compound  case  functional  off-centre shift of cobalt relative to the lattice site [angstrom]
monoclinic Ga₂O₃  cobalt substitutional on gallium (CoGa), uncharged, at the octahedral gallium position  r2SCAN  0.09